First-principles data

r2SCAN with HSE06 band edges run on Cu2GaBS4 [I-4, #82], S(B) finished: E_ZPL (hole capture, initial charge -2) = 1.55 eV, structural relaxation energy after a defect of charge -2 captures a hole = 0.13 eV, peak emission energy Eem for hole capture at charge -2 (if radiative) = 1.42 eV, emission FWHM at 300 K for hole capture in charge state -2 = 0.20 eV
DFT-r2SCAN run on ordered Hf0.2Zr0.8N (310) [I4/m, #87], outermost layer HfZr4N5, subsurface HfZr4N5 finished: work function φ = 2.1 eV
DFT-r2SCAN run on LiMgAsO4 [Pnma], (100) surface, ending in Mg over 2 O finished: ESS − EV (filled surface states) = 0.43 eV, isotropic part of the surface stress tensor (positive for tension) = -1.4 N/m
r2SCAN with HSE06 band edges run on Li3Zn2SbO6 [C2/m], Zn vacancy, in the growth that favours it most (remark: further charges may be stable) finished: charge-state +2 formation energy (EF at the VB maximum) = 2.57 eV, charge-state +1 formation energy (EF at the VB maximum) = 3.33 eV, charge-state 0 formation energy (EF at the VB maximum) = 4.19 eV, charge-state -1 formation energy (EF at the VB maximum) = 4.38 eV, charge-state -2 formation energy (EF at the VB maximum) = 5.66 eV
r2SCAN+U run on MnInO3 [P63cm], neutral In vacancy, site 4b at 1/3 2/3 0.26, In-rich finished: total moment difference (final − initial) = -3 μB
DFT-r2SCAN run on SmRh2B2C (101) [I4/mmm, #139], outermost layer a half layer of Sm, subsurface Rh finished: work function φ = 3.0 eV
r2SCAN with HSE06 band edges run on Cu2MgSnS4 [I-42m], Sb on Sn's site, in the growth that favours it most finished: formation energy with the Fermi level at midgap = 1.06 eV
r2SCAN with HSE06 band edges run on BaAgScS3 [Pnma, #62], Ba(Ag), in the growth that favours it most finished: charge-state +1 formation energy (EF at the VB maximum) = 2.78 eV, charge-state 0 formation energy (EF at the VB maximum) = 4.62 eV